DFT results

At the HSE06-D3(BJ)//r2SCAN+rVV10 level, the reaction O-H* + HfCl4 → O-HfCl3* + HCl at a full inhibitor layer of trimethoxy(propyl)silane (bound by Si(nPr)(OMe)3 + H* → SiC5H13O2* + CH4O; 2.8 per nm²) on a-SiO2 slab with 4.1 surface OH per nm² (supercell area of 1.45 nm²) (remark: not checked against measurements; an unconfirmed saddle; one patch of a glass that a learned potential made; the slab has a lower form) shows a transition-state energy (relative to the separated reactants) of 0.09 eV, an activation barrier (from the adsorbed state) of 1.03 eV and a shift of the transition-state energy by the inhibitor (inhibited less uninhibited surface, each at its best site) of 0.83 eV.